Computed values

compound; functional; spacing [Å]
interface between NiAl(110) and Zr-terminated orthorhombic perovskite-structured CaZrO3(010); r2SCAN+rVV10; 2.17
interface between CoAl(110) and rock salt-structured LiCl(110); r2SCAN+rVV10; 2.45
interface between Al3Sc(111) and monoclinic tungsten trioxide-structured WO3(010); r2SCAN+rVV10; 0.91
interface between Pt(111) and TiO2-terminated cubic perovskite-structured BaTiO3(001); r2SCAN+rVV10; 2.24
interface between Al3Sc(111) and Ta-terminated TaN(0001) (tungsten carbide type); r2SCAN+rVV10; 2.35
interface between Ru(0001) and B-type pentoxide-structured Nb2O5(111); r2SCAN+rVV10; 1.89
interface between Pd(001) and W5Si3-structured W5Si3(101); r2SCAN+rVV10; 1.78
Nb(110) on ThO2(111) (fluorite structure); r2SCAN+rVV10; 1.58
interface between Rh(111) and MnP-structured PtSi(011); r2SCAN+rVV10; 1.69
Pd(111) on LaInO3(100) (orthorhombic perovskite structure); r2SCAN+rVV10; 1.91
interface between Al(111) and spinel-structured MgAl2O4(001); r2SCAN+rVV10; 2.42
interface between Ta(110) and Zr-terminated orthorhombic perovskite-structured SrZrO3(101); r2SCAN+rVV10; 2.21